DFT results

crystal, space group, system, functional, result, experimental value
orthorhombic CoNiGeAs, Pmn21, -, r2SCAN, crystal density 8.25 g/cm3; E_compound − E_competing phases 28 meV atom⁻¹; cohesive energy 4.24 eV per atom; DOS(E_F) 0.30 per eV per atom, -
trigonal AlVO4, P3121, -, r2SCAN, crystal density 2.53 g/cm3; E_compound − E_competing phases 32 meV atom⁻¹; cohesive energy 6.10 eV per atom, -
cubic Mn3Co20B6, Fm-3m, -, r2SCAN, crystal density 8.23 g/cm3; E_compound − E_competing phases 44 meV atom⁻¹; cohesive energy 5.01 eV per atom; DOS(E_F) 0.75 per eV per atom, -
trigonal Zr2CS2, P-3m1, -, r2SCAN, crystal density 4.48 g/cm3; E_compound − E_competing phases 179 meV atom⁻¹; cohesive energy 6.36 eV per atom; DOS(E_F) 0.16 per eV per atom, -
Fe15Pd44C, P4/m, -, r2SCAN, crystal density 10.72 g/cm3; E_compound − E_competing phases 80 meV atom⁻¹; cohesive energy 4.38 eV per atom; DOS(E_F) 0.47 per eV per atom, -
tetragonal Ta9Nb2Pb, P4/nmm, spin polarisation off, r2SCAN, crystal density 14.65 g/cm3; cohesive energy 7.24 eV per atom; DOS(E_F) 1.142 per eV per atom, -
orthorhombic ZnS, Cmcm, -, rev-vdW-DF2, crystal density 3.57 g/cm3; E_compound − E_competing phases 288 meV atom⁻¹, "ZnS (wurtzite 2H, P63mc): density 4.084 g/cm³ (X-ray density)"
Nb2O5, Pnma, -, r2SCAN, crystal density 4.48 g/cm3; E_compound − E_competing phases 87 meV atom⁻¹; cohesive energy 6.67 eV per atom, "Nb2O5 (phase not stated): density 4.47 g/cm³ (given as specific gravity), cohesive energy 6.85 eV per atom (atomization enthalpy at 298 K, from measured heats, thermochemical cycle)"
orthorhombic HgZn2Si3As6, I212121, -, r2SCAN, crystal density 5.37 g/cm3; E_compound − E_competing phases 23 meV atom⁻¹; cohesive energy 3.08 eV per atom, -
monoclinic ZnTiGeO5, Cc, spin polarisation off, r2SCAN, crystal density 5.47 g/cm3; cohesive energy 5.34 eV per atom, -
monoclinic HfTe3, P21/m, -, vdW-DF-cx, crystal density 8.32 g/cm3; E_compound − E_competing phases -15 meV atom⁻¹; DOS(E_F) 0.33 per eV per atom, -
CsLuAu2Sb2, P63/mmc, -, r2SCAN, crystal density 8.67 g/cm3; E_compound − E_competing phases 5 meV atom⁻¹; cohesive energy 3.57 eV per atom; DOS(E_F) 0.48 per eV per atom, -